InAl2GaO6 in R3 / SCAN (remark: doubtful: it includes the strain energy of another functional's geometry) / energy of mixing from InGa3O6 and InAl3O6 in the R3 structure -1.097 meV/atom
InAlGa2O6 in R3 / PBE+D3(BJ) (remark: doubtful: it includes the strain energy of another functional's geometry) / energy of mixing from InGa3O6 and InAl3O6 in the R3 structure 4.586 meV/atom